Computed values

When 2-atom zinc cluster on the (110) surface of tungsten (lowest flat-lying form) is calculated with r²SCAN+rVV10, the smallest Zn-Zn separation within the cluster is 2.63 angstrom, the minimum distance to surface W atoms is 2.57 angstrom, the net Bader charge of the cluster is -0.16 e, the net spin magnetisation of the cluster by Hirshfeld partitioning is 0.0 Bohr magnetons and the metal–support adhesion energy of the whole cluster, with the free cluster held in its adsorbed shape (positive if bound) is 4.08 eV.

When an isolated 3.07 nm thick (111) slab of CoSi2 [Fm-3m] (30 atomic layers, both faces Si-terminated and cut 0.77 Å above the next Co layer, with 8.2 O atoms/nm² adsorbed in an ordered layer on the top face, 300 K, current along [1-21]) is calculated with PBEsol on rescaled r²SCAN geometries (remark: not checked against measurements), the G_ball/W (ΔEF = -0.2 eV) is 30.5 G₀/nm, the G_ball/W (ΔEF = -0.1 eV) is 29.2 G₀/nm, the G_ball/W (ΔEF = +0.1 eV) is 26.1 G₀/nm and the G_ball/W (ΔEF = +0.2 eV) is 24.5 G₀/nm.

We ran transition-state theory on HSE06-D3(BJ)//r²SCAN+rVV10 on the reaction O-[C4H12NSi]* + HfCl4 → O-HfCl3* + [C4H12NSi]Cl* at a full inhibitor layer of (dimethylamino)trimethylsilane (bound by SiMe3(NMe2) → SiC4H12N* + CH3*; 0.9 per nm²) on pristine amorphous Al2O3 (1.11 nm² cell, gas at 10 Pa) (remark: not checked against measurements; from a constrained structure, not a true saddle; one patch of a glass that a learned potential made; the product can fall back, so it assumes a further step that takes 1 s; with estimated vibrations) and found that its log10 of the net rate per site in s⁻¹ at 150 °C, ignoring competing reactions is -17.4, its log10 of the net rate per site in s⁻¹ at 250 °C, ignoring competing reactions is -11.8 and its log10 of the net rate per site in s⁻¹ at 350 °C, ignoring competing reactions is -9.5.

We ran r²SCAN+rVV10 on the reaction Si-C + H2S → Si-SH + H-C of one molecule with one Si-C bond in hydrogenated amorphous silicon carbonitride (SiCN:H) with 39% H (modelled as Si36N22C28H54) (at one 1.85 Å bond picked as typical, with the attacked Si bonded to 1 H, 1 N and 2 C, and the leaving C to 1 H and 3 Si at angles of 106°, 110° and 116° to the bond, with the molecule beside it, before it reacts) (remark: the glass is a bond-switching model) and found that its d(Si–C) between the attacked and leaving atoms is 1.84 angstrom, its Si(attacked)–S(molecule) distance is 4.55 angstrom, its r(S_mol···H_transferred) is 1.35 angstrom and its distance between the leaving C and the transferred H is 4.18 angstrom.

We ran HSE06 hybrid DFT on substitutional N on the O site in amorphous Ga-Zn-O (Ga:Zn = 1:1) (at an O site originally bonded to Ga at 1.84 Å, Ga at 1.89 Å, Zn at 1.91 Å, Fermi level at the conduction band minimum, against ½N2 and ½O2) (remark: a learned potential made the glass; not checked against measurements, and a related check on crystals missed; one site in one model) and found that its E_form, charge state +1 is 5.82 eV and its E_form, charge state -1 is 3.16 eV.

When the reaction CH3CH* → CH2CH* + H* on Al/Sc-terminated Al3Sc(111) is calculated with optB88-vdW//rev-vdW-DF2 (remark: the same calculation in rev-vdW-DF2 missed its lab check), the activation energy from the adsorbed reactant is 1.11 eV.

When gaseous O3 (name: ozone) is calculated with ωB97X-D3(BJ), the harm. freq. (mode 1/3, ascending) is 736 cm⁻¹, the harm. freq. (mode 2/3, ascending) is 1087 cm⁻¹ and the harm. freq. (mode 3/3, ascending) is 1190 cm⁻¹.

When a Si atom (bonded to N and 3 C) of gaseous (dimethylamino)trimethylsilane (SiMe3(NMe2)) (isolated molecule) is calculated with PBEsol ΔSCF on r²SCAN+rVV10 geometries, the EB(Si 2p3/2) (E_vac = 0, calibrated to one experimental line) is 105.86 eV and the Si 2p3/2 BE shift from Si with 4 bonded H neighbors in SiH4 vapor is -1.24 eV.

We ran PBE0-D3(BJ)//ωB97X-D3(BJ) on the gas-phase dissociative ionization e⁻ + Mo(NtBu)(NH2)2 → Mo(NH2)2 + NtBu⁺ (rearranged) + 2 e⁻ (remark: not checked against measurements; a ground state's spin is unsure) and found that its thermodynamic threshold energy at 0 K is 10.12 eV.

We ran r²SCAN on r²SCAN+rVV10 geometries on an O atom (in C5H7O; bonded to C, and to Si of the surface) of reacted acetylacetone (enol) (split into C5H7O (on Si) and OH (on Si)) on adsorbate-free Si(100) with buckled Si-Si dimers in a p(2×2) arrangement (coverage 0.85 per nm²) (remark: other products may be lower; less sure, as electrons probably drifted into a level that the hole pulls down) and found that its Bader charge on O in the core-hole state, including the charge of the hole is -0.85 e and its adsorbate Bader electron gain in the core-hole state (overstates charge transfer) is 0.46.

When a Zn atom (bonded to 4 O; 3.13 Å from the defect) at an O vacancy (charge +2; the missing O was bonded to 2 Ga and 1 Zn; nearest metals Ga at 1.6 Å, Zn at 1.9 Å, Zn at 2.5 Å, Ga at 2.8 Å and Zn at 3.1 Å) in amorphous InGaZnO4 is calculated with r2SCAN meta-GGA (remark: not checked against measurements; a learned potential made the glass; includes a lasting rearrangement of the glass; without the cell's charged background, about 0.2 eV higher per unit of positive charge; with the core hole its sign may differ), the initial-state chemical shift of the Zn 1s binding energy from its mean in the defect-free film is -0.20 eV and the initial-state Zn 1s core-level binding energy shift relative to the same atom in the defect-free structure is -0.15 eV.

We ran PBE0-D3(BJ)//ωB97X-D3(BJ) on gaseous OsO⁺ (sextet, cation of: osmium monoxide) (remark: a ground state's spin is unsure) and found that its ΔEel(sextet → quartet) is 0.17 eV.

We ran ωB97M-V//ωB97X-D3(BJ) on the gas-phase dissociative electron attachment e⁻ + PH2(SiMe3) → PH(SiMe3)⁻ + H (remark: not checked against measurements) and found that its thermodynamic threshold energy at 0 K is 1.82 eV.

We ran r²SCAN ΔSCF on r²SCAN+rVV10 geometries on a C atom (in CO2; bonded to 2 O, and to N of the surface) of reacted CO2 (turned into CH2NO2 (with NH2 from the slab, on Si)) on amorphous Si3N4 with 4.3 NH2 and 4.3 NH per nm² (coverage 0.86 per nm²) (remark: not checked against measurements; one small patch, and a learned potential made the glass; the surface is metastable, as it has a lower form; other products may be lower; less sure, as electrons probably drifted into a level that the hole pulls down) and found that its C 1s BE shift from C with 2 bonded O neighbors in CO2 vapor is -3.45 eV and its C 1s core-level shift minus its initial-state part, relative to C bonded to 2 O in gas-phase CO2 is -2.53 eV.

When cyclo[C(CHC)CHCHCHCH] adsorbed on Ru(0001) precovered with 3.9 O per nm² (1.02 nm² cell) is calculated with r²SCAN+rVV10//rev-vdW-DF2 (remark: the same calculation in rev-vdW-DF2 missed its lab check on clean surfaces; the layer rearranges into a higher form than its reference, and a lower one may exist), the formation energy referenced to gas-phase CH4 and H2 is 7.11 eV and the coverage-induced change in adsorption energy from the clean surface (positive if weaker) is 0.82 eV.

When wurtzite AlN co-doped with Li (4.17% of cation sites) and Ta (4.17% of cation sites) (stress-free, one quasi-random Al44Li2Ta2N48 cell) is calculated with DFT (PBEsol), the longitudinal sound velocity v33^D is 9.59 km/s.

When the reaction MoF6 → MoF5* + F* (with one of the surface's O pulled off it and onto the Mo in the product's settled form) on a-Ta2O5 (4.7 OH/nm²) (1.27 nm² cell) is calculated with r²SCAN+rVV10 (remark: this method missed its lab check on barriers; includes a surface proton's move; one patch of a glass that a learned potential made; the slab has a lower form), the reaction barrier from the adsorbed state is 0.60 eV.

We ran r²SCAN with HSE06 band edges on a tungsten interstitial defect in diamond (C) (in the growth that favours it most, with chemical potentials relative to the elements of -0.46 eV for W) (remark: a lower state may be missing; not converged with the cell's size; not checked against measurements) and found that its E_form at the VBM (q = +1) is 20.01 eV, its E_form at the VBM (q = 0) is 21.06 eV, its E_form at the VBM (q = -1) is 25.87 eV, its E_form at the VBM (q = -2) is 31.32 eV and its defect formation energy with EF halfway between the VBM and CBM is 21.06 eV.

We ran r²SCAN+rVV10//rev-vdW-DF2 on the elementary step CHC* + O* → C2* + OH* on Mo(110) (remark: the same calculation in rev-vdW-DF2 missed its lab check) and found that its activation energy relative to the separately adsorbed reactants is 1.76 eV.

We ran ωB97M-V//ωB97X-D3(BJ) on the gas-phase ligand exchange Ru(C2H5)Cp(CO)2 + AlCl3 → Ru(C2H5)Cl(CO)2 + AlCpCl2 (remark: not checked against measurements) and found that its singlet TS enthalpy at 298 K with respect to the isolated reactants (step 1 of 2) is 38.9 kJ mol⁻¹.

We ran r²SCAN+rVV10 on a freestanding (101)-oriented ZrO2 thin film 8 cation layers thick, cut from the ferroelectric orthorhombic Pca2_1 phase (polar axis c, 1×2 cell, with 3 × (F⁻ added on the positive face and O replaced by F on the negative face) per 74 Å² cell) (remark: not checked against measurements) and found that its cation Bader charge averaged over cation layer 7 (layer 1 at the positive polar face) is 2.68 e and its cation Bader charge averaged over cation layer 8 (layer 1 at the positive polar face) is 2.63 e.

When the elementary step C2H5* + O* → CH3CH* + OH* on Ir(211) is calculated with r²SCAN+rVV10//rev-vdW-DF2 (remark: the same calculation in rev-vdW-DF2 missed its lab check), the activation energy relative to the separately adsorbed reactants is 1.74 eV.

We ran RPBE//rev-vdW-DF2 on I/NiSi(010) (atomic adlayer, Ni/Si-terminated surface, b < a < c) (1.16 nm² cell) (remark: not checked against measurements) and found that its integral formation energy per adsorbate at 0.9 nm⁻², referred to gaseous I2 is -1.11 eV, its integral formation energy per adsorbate at 1.7 nm⁻², referred to gaseous I2 is -1.09 eV, its integral formation energy per adsorbate at 2.6 nm⁻², referred to gaseous I2 is -1.10 eV, its integral formation energy per adsorbate at 3.5 nm⁻², referred to gaseous I2 is -1.08 eV, its integral formation energy per adsorbate at 4.3 nm⁻², referred to gaseous I2 is -1.07 eV and its integral formation energy per adsorbate at 5.2 nm⁻², referred to gaseous I2 is -1.01 eV.

When an O atom (in C13H17HfO4; bonded to C and O; one of 2 alike) of the adsorbed product of the step O-Hf(MeCp)2(OMe)* + O3 → O-Hf(MeCp)(OMe)(MeCpO3)* (earlier: Hf(MeCp)2Me(OMe) binds at O-H and loses Me as CH4) on α-cristobalite SiO2(101) surface with 4.9 single silanol groups per nm² (coverage 0.61 per nm²) is calculated with r²SCAN on r²SCAN+rVV10 geometries (remark: the product may have lower forms), the Bader charge on O in the ground state is -0.55 e and the max–min spread in initial-state O 1s chemical shifts among like atoms is 0.25 eV.